{"formula": "one C atom on suspended 1H-WSe2 monolayer with a closest-spaced top–bottom pair of Se vacancies", "case": "at the transition state for permeation", "xc": "r2SCAN+rVV10", "remark": "bonds of the sheet break open", "guest harmonic frequency ω (highest mode, sheet held rigid) [1/cm]": 802, "2nd largest harmonic wavenumber from the guest-only partial Hessian (sheet frozen) [1/cm]": 798, "ν̃ of the 3rd highest guest mode (rigid sheet, harmonic, imaginary as negative) [1/cm]": -262}
{"formula": "one S atom on a suspended h-BN monolayer with a V_B whose 3 rim atoms are O-substituted", "case": "at the transition state for permeation", "xc": "r2SCAN+rVV10", "remark": "bonds of the sheet break open", "guest harmonic frequency ω (highest mode, sheet held rigid) [1/cm]": 517, "2nd largest harmonic wavenumber from the guest-only partial Hessian (sheet frozen) [1/cm]": 458, "harmonic frequency of the adsorbate's 3rd highest mode (substrate held fixed) [1/cm]": 217}
{"formula": "single Se atom on free-standing graphene with a six-atom, one-ring hole whose 6 edge atoms are each terminated by one H", "case": "at its landing site", "xc": "r2SCAN+rVV10", "remark": "within the noise", "harmonic frequency of the adsorbate's 3rd highest mode (substrate held fixed) [1/cm]": 94}
{"formula": "Cl/1H-WSe2 (one Cl atom, pristine free-standing monolayer)", "case": "at its landing site", "xc": "r2SCAN+rVV10", "remark": "within the noise", "2nd largest harmonic wavenumber from the guest-only partial Hessian (sheet frozen) [1/cm]": 25, "ν̃ of the 3rd highest guest mode (rigid sheet, harmonic, imaginary as negative) [1/cm]": -28}
{"formula": "single Br atom on a freestanding 1H-MoS2 monolayer with one S vacancy in the top surface", "case": "at the transition state for permeation", "xc": "r2SCAN+rVV10", "remark": "bonds of the sheet break open", "guest harmonic frequency ω (highest mode, sheet held rigid) [1/cm]": 309, "2nd largest harmonic wavenumber from the guest-only partial Hessian (sheet frozen) [1/cm]": 209, "harmonic frequency of the adsorbate's 3rd highest mode (substrate held fixed) [1/cm]": 126}
{"formula": "one Se atom on free-standing monolayer 1H-WSe2 with two Se vacancies, one in each face and as close as they can be", "case": "at the transition state for permeation", "xc": "r2SCAN+rVV10", "remark": "bonds of the sheet break open; changing places with one of the sheet's atoms may be far easier", "guest harmonic frequency ω (highest mode, sheet held rigid) [1/cm]": 294, "2nd largest harmonic wavenumber from the guest-only partial Hessian (sheet frozen) [1/cm]": 293}
{"formula": "one F atom on free-standing graphene with a trivacancy", "case": "at the transition state for permeation", "xc": "r2SCAN+rVV10", "guest harmonic frequency ω (highest mode, sheet held rigid) [1/cm]": 844, "2nd largest harmonic wavenumber from the guest-only partial Hessian (sheet frozen) [1/cm]": 419}